Simulation summary

TiWN₂ in Cm, neutral point defect V_{Ti} (site 1 of 2), 24-atom cell, from the pure elements
functional: GGA-PBE
defect formation energy: 3.28 eV